zinc-blende carborundum, lanthanum at the silicon position (LaSi), uncharged, spin moment 1 μB per defect, 1e20 defects per cm³ by HSE06 (partly with r²SCAN force constants) + T-matrix and Boltzmann transport (remark: the same calculation in r2SCAN missed its lab check; leaves out scattering by the defect's spin or reorientation; from a small supercell, whose images affect the defect strongly) => average phonon-defect scattering rate at 2 THz due to force-constant changes only 1.4 ns⁻¹, average phonon-defect scattering rate at 3 THz due to force-constant changes only 13 ns⁻¹, average phonon-defect scattering rate at 4 THz due to force-constant changes only 220 ns⁻¹, average phonon-defect scattering rate at 6 THz due to force-constant changes only 190 ns⁻¹, average phonon-defect scattering rate at 8 THz due to force-constant changes only 140 ns⁻¹, average phonon-defect scattering rate at 12 THz due to force-constant changes only 65 ns⁻¹